Crystal  Space group  Theory  Result
Au₃Bi  R3̄m  DFT-HSE06  theoretical band gap 0.00 eV
PaRuB4  Cmmm  DFT-r2SCAN  DOS at EF with SOC 0.40 per eV per atom